Calculated properties

| Compound | Symmetry | Case | Method | Remark | Result |
|---|---|---|---|---|---|
| ordered Mg0.5Cd0.5CoO2 | R3m, no. 160 | - | SevenNet-l3i5 (machine-learned potential) | not the ground state | bulk modulus K 114 GPa |
| Ta3Cr | Pm-3n | on the lattice of Mo3Cr | r2SCAN | doubtful: two programs disagree under PBEsol | magnetic moment 0.39 Bohr magnetons per atom |
| HfVGe | P4/nmm, no. 129 | - | HSE06 | doubtful: it includes the strain energy of another functional's geometry | heat of formation -0.75 eV atom⁻¹ |
| Si2CGe | Pmm2, no. 25 | uniaxially strained by -2.25% along [010], zero transverse strain | HSE06 | - | energy relative to the unstrained structure 6.368 meV per atom; σ_uniaxial (tensile > 0) -5.985 GPa |